{"compound": "trigonal BaIrPtS₆", "space_group": "#149", "method": "LDA", "theoretical band gap [eV]": 0.00}
{"compound": "orthorhombic Bi₃C₂SbY₈", "space_group": "#38", "method": "HSEsol+SOC", "theoretical band gap [eV]": 0.00}
{"compound": "orthorhombic N₃ScY₂", "space_group": "#71", "method": "HSE06", "theoretical band gap [eV]": 1.02}
{"compound": "Mo₃Ti", "system": "(010) film, about 9 Å thick ({110} on the underlying cubic axes)", "method": "HSE12s+SOC", "theoretical band gap [eV]": 0.00}
{"compound": "CoCuSn4", "system": "(11-20) film, about 9 Å thick ({110} on the underlying cubic axes), with In for the outermost Sn", "method": "HSE06", "theoretical band gap [eV]": 0.00}
{"compound": "TaW2Mo2", "space_group": "R-3m", "method": "vdW-DF-cx", "theoretical band gap [eV]": 0.00}
{"compound": "AgAuSc", "system": "(110) film, about 7 Å thick, with Cd for the outermost Ag", "method": "PBEsol", "theoretical band gap [eV]": 0.00}
{"compound": "trigonal AlGa₂Ni₂", "space_group": "#164", "method": "HISS+SOC", "theoretical band gap [eV]": 0.00}